S3Se2TeZr3 (P3m1), (0001)-plane biaxial strain: -2.4%
functional: optB86b-vdW
DOS within ~0.2 eV of E_F: 0.235 states/eV per atom
strain energy: 12.57 meV per atom
average in-plane stress (σ_xx + σ_yy)/2 (tensile > 0): -3.469 GPa